Computed values

| formula | space group | case | method | remark | electron affinity [eV] |
|---|---|---|---|---|---|
| PbSnSTe | R3m, No. 160 | (11-20) facet, 4.4 Å slab | HSE06 hybrid DFT | - | 3.27 |
| ordered Mg<sub>0.5</sub>Cd<sub>0.5</sub>S<sub>0.5</sub>Se<sub>0.5</sub> | P3m1, No. 156 | (11-20) facet, 8.3 Å slab | PBE+D3(BJ) | - | 3.78 |
| BiTeI | P6<sub>3</sub>mc, No. 186 | two-dimensional structure, 2L | r2SCAN+D3(BJ) | doubtful | 3.87 |
| ordered In<sub>0.5</sub>Al<sub>0.5</sub>N | I-42d, No. 122 | (110) facet, 8.3 Å slab | GGA-PBEsol | - | 4.38 |
| diamond-cubic Ge | Fd-3m | (111) surface, 16.4 Å film, hydrogen-capped | GGA-PBEsol | - | 4.08 |
| ordered InTe<sub>0.5</sub>Se<sub>0.5</sub> | P6<sub>3</sub>mc, No. 186 | two-dimensional structure, 3L | rev-vdW-DF2 | doubtful | 4.61 |
| ordered Si<sub>0.5</sub>Ge<sub>0.5</sub> | Pmma, No. 51 | (100) facet, 15.8 Å layer with hydrogen surface passivation | HSE06@PBE | - | 3.43 |
| alpha-NaVO<sub>3</sub> | - | (001) facet, 5.5 Å slab | GGA-PBEsol | - | 4.12 |
| indium gallium antimonide In<sub>2</sub>GaSb<sub>3</sub> | I-4m2, No. 119 | (100) facet, 9.2 Å slab | HSE06 hybrid DFT | - | 3.82 |
| ordered TiS<sub>1.5</sub>Se<sub>0.5</sub> | Cm, No. 8 | two-dimensional structure, 2L | DFT-LDA | doubtful | 5.99 |
| hafnium titanium tin sulfide Hf<sub>2</sub>TiSnS<sub>8</sub> | Cm, No. 8 | two-dimensional structure, 2L | PBE+D3(BJ) | doubtful | 5.72 |
| Bi<sub>5</sub>SbTe<sub>9</sub> | Cm, No. 8 | two-dimensional structure, 2L | r2SCAN+D3(BJ) | doubtful | 4.33 |